First-principles data

At the r²SCAN level, La4In3Ge [Pmm2, orthorhombic] shows an elastic stiffness C11 of 89.0 GPa, an elastic stiffness C12 of 39.3 GPa, an elastic stiffness C13 of 29.5 GPa, an elastic stiffness C22 of 79.8 GPa, an elastic stiffness C23 of 34.4 GPa and an elastic stiffness C33 of 97.9 GPa.

According to r2SCAN with spin–orbit coupling, CuCr4S8 [F-43m] has a spin contribution to the magnetization of 0.48 T.

At the r²SCAN level, YMn4P2 [P42/mnm, tetragonal] shows a largest spin magnetic moment in an atom-centered sphere of 3.00 μ_B, an avg. spin splitting (VBM − 1 eV to VBM) of 0.070 eV, an average spin splitting in the lowest 1 eV of unoccupied states of 0.067 eV and an energy of the lowest competing magnetic order relative to the lowest altermagnetic order of 34 meV per magnetic atom.

According to r2SCAN+rVV10, AgH3F6 [P-1, triclinic] has a mean atomic volume of 10.6 Å3/atom.

According to r²SCAN, SrZr(PO4)2 [C2/m, monoclinic] has an elastic stiffness C44 of 58.4 GPa, an elastic stiffness C55 of 38.0 GPa, an elastic stiffness C66 of 38.7 GPa, an elastic stiffness C15 of -15.6 GPa, an elastic stiffness C25 of -23.0 GPa and an elastic stiffness C35 of -9.2 GPa.

At the r²SCAN level, Ca2HfH8 [Imm2, orthorhombic] shows a 5d-projected electron count per Hf site in the occupied bands of 3.1, a mean energy of the filled hafnium 5d states measured from the valence band edge of -2.00 eV, a 1s-projected electron count per H site in the occupied bands of 1.4 and a mean energy of the filled hydrogen 1s states measured from the valence band edge of -2.56 eV.

At the r2SCAN+U level, LiMnBO3 [P-6] shows an average net Bader charge per Li atom of 0.90 e, an average net Bader charge per Mn atom of 1.53 e, an average net Bader charge per B atom of 2.40 e and an average net Bader charge per O atom of -1.61 e.

At the r2SCAN+rVV10 level, C13H12N2O4 [P21, monoclinic] shows a shortest C–H bond length of 1.08 Å, a shortest C–O bond length of 1.22 Å, a shortest C–N bond length of 1.32 Å and a C–C nearest-neighbor distance of 1.38 Å.

According to r²SCAN, LiBaGe2 [Pnma, orthorhombic] has a ħω_p of 2.88 eV, a root mean square (RMS) electron velocity on the Fermi surface of 6.24 ×10⁵ m/s, a ρλ of 38.9 ×10⁻¹⁶ Ω m², a smallest intraband plasma frequency of 0.87 eV, a max. plasma freq. of 3.60 eV and a resistivity × MFP along the best axis of 24.0 ×10⁻¹⁶ Ω m².

According to HSE, C49H26 [P1, triclinic] has a calculated minimum direct band gap of 2.09 eV and a calculated band gap with SOC of 2.04 eV.

At the r2SCAN+rVV10 level, Cs2ZnCrS4 [Fddd, orthorhombic] shows a main component V_zz of the EFG tensor at S of -5.60 ×10²¹ V/m², an EFG asymmetry parameter η at the S site of 0.08, a magnitude of the S quadrupole coupling constant of 9.40 MHz and a highest NQR transition frequency for S of 4.71 MHz.

At the r2SCAN+rVV10 shifted to the HSE06 gap level, ReIn2H5 [I4mm, tetragonal] shows a long-wavelength limit of the optical refractive index n_∞ of 2.75, an ion-clamped dielectric constant of 7.55, a refractive index at a wavelength of 589 nm of 3.26, a birefringence in the long-wavelength limit of 0.484, a birefringence (λ = 589 nm) of 0.939 and a direct absorption onset at α = 1 μm⁻¹ of 2.12 eV.